First-principles data

When a vacancy on the Si site near the interface of the ZrO2/SiO2 layers on Si(001) (on the Si side, 1.7 Å from interface 1 (SiO2 on the top (001) face of Si), site with 4 Si nearest neighbors) is calculated with hybrid DFT (HSE06) (remark: one site in one model; includes a wider rearrangement of the stack; this method missed its lab check), the defect level for the vertical transition from charge 0 to -1, measured from the silicon valence band edge is 0.84 eV, the E_relax after vertical transition (0 → -1) is 0.20 eV, the defect level for the vertical transition from charge -1 to 0, measured from the silicon valence band edge is 0.47 eV, the E_relax after vertical transition (-1 → 0) is 0.18 eV and the configuration coordinate displacement ΔQ for the 0/-1 transition is 2.3 amu^½ Å.
When interstitial H near the interface of HfSiO4 on Si(001) (0.6 Å into the Si from interface 1, the upper (001) face of Si against HfSiO4, bonded to 1 O at charge +1, bonded to 2 Hf at charge -1) is calculated with hybrid DFT (HSE06) (remark: one site in one model; a metastable level; its depth differs with its charge; this method missed its lab check; includes rebonding), the defect level for the vertical transition from charge 0 to -1, measured from the silicon valence band edge is 1.02 eV, the E_relax after vertical transition (0 → -1) is 0.67 eV and the configuration coordinate displacement ΔQ for the 0/-1 transition is 12.4 amu^½ Å.
When a Si vacancy near the interface of Si3N4 on Si(111) (7.0 Å into the Si from interface 1, at a site bonded to 4 Si) is calculated with hybrid DFT (HSE06) (remark: one site in one model; this method missed its lab check), the defect level for the vertical transition from charge 0 to -1, measured from the silicon valence band edge is 0.99 eV, the E_relax after vertical transition (0 → -1) is 0.17 eV, the defect level for the vertical transition from charge -1 to 0, measured from the silicon valence band edge is 0.60 eV, the E_relax after vertical transition (-1 → 0) is 0.22 eV and the configuration coordinate displacement ΔQ for the 0/-1 transition is 3.0 amu^½ Å.
When interstitial H near the Si(111)/SiO2 interface (depth of 2.0 Å in amorphous SiO2 from interface 1, 1 O neighbor(s) in charge state +1, 1 Si neighbor(s) in charge state -1) is calculated with hybrid DFT (HSE06) (remark: one site in one model; its rebonding leaves an atom further out short of a bond; the defect moves or rebonds away from this site; its depth differs with its charge; this method missed its lab check; includes rebonding), the defect level for the vertical transition from charge -1 to 0, measured from the silicon valence band edge is 0.34 eV, the E_relax after vertical transition (-1 → 0) is 0.63 eV and the configuration coordinate displacement ΔQ for the 0/-1 transition is 5.0 amu^½ Å.